Simulation summary

| crystal | case | method | remark | harmonic vibrational frequency [1/cm] | ω_harm (D in place of H) [1/cm] |
|---|---|---|---|---|---|
| hydroxylated (101) face of α-cristobalite SiO2 with 4.9 OH nm⁻² present as single silanols | band of the Hf-O stretch of O bonded to Hf and Si (mixed with the Si-O stretch of O bonded to Hf and Si; one mode per cell) at the reacting site after the step Hf-O-H* + SiH3(NiPr2) → Hf-O-SiH3* + HNiPr2 (earlier: HfCl4 binds at O-H and loses Cl as HCl, then H2O replaces the grafted group's Cl with OH, releasing HCl (three times)), 1.6 nm² cell | r²SCAN+rVV10 | such values missed their lab check in r2SCAN+rVV10; the product may have lower forms; less sure, as it couples to atoms that were held | 391 | 372 |